First-principles data

compound; method; interface energy per unit area [J/m^2]
NiSi on AlGaSb2(110); DFT-r2SCAN; 0.943
ruthenium/germanium(001) stack; DFT-r2SCAN; 1.02
sodium/InGaAs2(001) stack; DFT-r2SCAN; -0.749
calcium/beryllium telluride (110) stack; DFT-r2SCAN; -3.48
Ba on Si(001); DFT-r2SCAN; -0.447
molybdenum disilicide/aluminum phosphide (110) stack; DFT-r2SCAN; 1.99
potassium/boron phosphide (110) stack; DFT-r2SCAN; 0.938
nickel monosilicide/germanium(111) stack; DFT-r2SCAN; 0.978
erbium/zinc sulfide (110) stack; DFT-r2SCAN; -4.53
calcium monosilicide/germanium(001) stack; DFT-r2SCAN; -0.0165
tantalum disilicide/indium arsenide (110) stack; DFT-r2SCAN; 1.59
Y3Si5/aluminum phosphide (001) stack; DFT-r2SCAN; 0.286
IrGe on GaP(110); DFT-r2SCAN; 0.796
lead/In2AsP(110) stack; DFT-r2SCAN; 0.526
rhodium/InGaAs2(110) stack; DFT-r2SCAN; -0.137
La on ZnS(110); DFT-r2SCAN; -4.86
Gd3Si5/silicon(110) stack; DFT-r2SCAN; 0.973
Zr on BeTe(110); DFT-r2SCAN; -0.161
ruthenium dioxide/zinc sulfide (001) stack; DFT-r2SCAN; 0.0944
rhodium germanide/InGaAs2(110) stack; DFT-r2SCAN; 0.860
Rh2Ge/germanium(001) stack; DFT-r2SCAN; 0.471
palladium/InGaAs2(110) stack; DFT-r2SCAN; -1.35
platinum monogermanide/silicon(001) stack; DFT-r2SCAN; 0.319
tantalum/germanium(110) stack; DFT-r2SCAN; 0.945
platinum digermanide/InGaAs2(001) stack; DFT-r2SCAN; 0.823
Rh2Si/zinc sulfide (001) stack; DFT-r2SCAN; 1.43
sodium/In2AsP(001) stack; DFT-r2SCAN; -0.686
gallium/germanium(001) stack; DFT-r2SCAN; 0.726
titanium aluminide/aluminum antimonide (001) stack; DFT-r2SCAN; 0.981
titanium digermanide/indium arsenide (001) stack; DFT-r2SCAN; 0.885
dinickel silicide/germanium(111) stack; DFT-r2SCAN; 1.04
zirconium disilicide/cadmium sulfide (0001) stack; DFT-r2SCAN; -0.917